Simulation summary

LDA run on HfZrMoTe6 [P3m1] finished: volume = 25.9 Å³ per atom
r2SCAN run on ordered Hg₀.₂Zn₀.₈S [#82], (001)-plane biaxial strain: -0.8% finished: volume = 20.5 Å³ per atom